Simulation summary

Calculations on MgMnTeO6 in P312 with GGA-PBEsol (remark: not the ground state) yield a lattice constant a of 4.972 Å, a lattice constant c of 4.528 Å, a density of 5.188 g/cm³, a mean distance to the nearest neighbour of 1.926 Å, a shortest distance from Mg to its first shell of neighbours of 2.148 Å and a longest distance from Mg to its first shell of neighbours of 2.148 Å.
Calculations on Zr3Co2Cu3 in P-62m, no. 189 (-0.75% [0001] uniaxial strain) with r²SCAN yield a lattice constant a of 6.681 Å, a lattice constant c of 3.224 Å, a density of 7.759 g/cm³, a mean distance to the nearest neighbour of 2.583 Å, a shortest distance from Co to its first shell of neighbours of 2.581 Å and a longest distance from Co to its first shell of neighbours of 2.671 Å.
With r²SCAN, we obtain for Au3Cd in I4/mmm, no. 139 (+2% [110] uniaxial strain) a lattice constant a of 4.199 Å, a lattice constant c of 8.240 Å, a density of 16.08 g/cm³, a mean distance to the nearest neighbour of 2.936 Å, a shortest distance from Cd to its first shell of neighbours of 2.936 Å and a longest distance from Cd to its first shell of neighbours of 3.002 Å.
With r²SCAN, we obtain for YHf2Al4 in I4/mmm (-1.6% biaxial strain in the (001) plane) a lattice constant a of 6.878 Å, a lattice constant c of 5.823 Å, a density of 6.677 g/cm³, a mean distance to the nearest neighbour of 2.767 Å, a shortest distance from Y to its first shell of neighbours of 2.988 Å and a longest distance from Y to its first shell of neighbours of 2.988 Å.
Calculations on LaYAl2O6 in Imm2, no. 44 (-1.6% [100] uniaxial strain) with r²SCAN yield a lattice constant a of 5.212 Å, a lattice constant b of 7.520 Å, a lattice constant c of 5.328 Å, a density of 6.008 g/cm³, a mean distance to the nearest neighbour of 1.977 Å and a shortest distance from Al to its first shell of neighbours of 1.879 Å.
Calculations on Ni2Pd2GeSi in P4/mmm with GGA-PBEsol yield a lattice constant a of 3.960 Å, a lattice constant c of 10.79 Å, a density of 8.459 g/cm³ and a mean distance to the nearest neighbour of 2.364 Å.
Calculations on TiTa2Se4 in C2/m with r²SCAN yield a lattice constant a of 14.05 Å, a lattice constant b of 3.471 Å, a lattice constant c of 6.319 Å, a density of 8.607 g/cm³, a mean distance to the nearest neighbour of 2.603 Å and a β of the conventional cell of 114.7 °.
With r²SCAN, we obtain for Ta4Ru5Al in P4/mmm, no. 123 a lattice constant a of 3.067 Å, a lattice constant c of 16.28 Å, a density of 13.62 g/cm³ and a mean distance to the nearest neighbour of 2.694 Å.
Calculations on Y7Ir2Te2 in Imm2 with r²SCAN yield a lattice constant a of 3.967 Å, a lattice constant b of 15.74 Å, a lattice constant c of 9.525 Å, a density of 7.047 g/cm³, a mean distance to the nearest neighbour of 2.947 Å and a shortest distance from Ir to its first shell of neighbours of 2.855 Å.
Calculations on Sn4Ge5Si5 in R3m, no. 160 (under biaxial strain of -2% in the (0001) plane) with r²SCAN yield a lattice constant a of 4.059 Å, a lattice constant c of 71.62 Å, a density of 4.769 g/cm³, a mean distance to the nearest neighbour of 2.474 Å, a shortest distance from Ge to its first shell of neighbours of 2.394 Å and a longest distance from Ge to its first shell of neighbours of 2.642 Å.
Calculations on MgIr2Ga2 in P4/mbm, no. 127 with r²SCAN yield a lattice constant a of 7.235 Å, a lattice constant c of 2.881 Å, a density of 12.07 g/cm³, a mean distance to the nearest neighbour of 2.584 Å, a shortest distance from Mg to its first shell of neighbours of 2.816 Å and a longest distance from Mg to its first shell of neighbours of 3.070 Å.
Calculations on Cd2Hg2SeTe3 in P3m1 with GGA-PBEsol yield a lattice constant a of 4.524 Å, a lattice constant c of 14.82 Å, a density of 6.878 g/cm³ and a mean distance to the nearest neighbour of 2.751 Å.
Calculations on Ni3Bi in I4/mmm, no. 139 with r²SCAN yield a lattice constant a of 3.813 Å, a lattice constant c of 7.456 Å, a density of 11.80 g/cm³ and a mean distance to the nearest neighbour of 2.666 Å.
Calculations on ScAu3O6 in P-1 with r²SCAN (remark: doubtful: two programs disagree under PBEsol) yield a lattice constant a of 4.366 Å and a mean distance to the nearest neighbour of 1.994 Å.
Calculations on Pd5Ag in C2/m, no. 12 (under biaxial strain of -2% in the (001) plane) with r²SCAN yield a lattice constant a of 4.738 Å, a lattice constant b of 8.173 Å, a lattice constant c of 4.910 Å, a density of 11.85 g/cm³, a mean distance to the nearest neighbour of 2.716 Å and a shortest distance from Pd to its first shell of neighbours of 2.712 Å.
With GGA-PBEsol, we obtain for Ir2RhCo4Ni in P4/mmm, no. 123 a lattice constant a of 3.639 Å, a lattice constant c of 7.034 Å, a density of 13.94 g/cm³ and a mean distance to the nearest neighbour of 2.522 Å.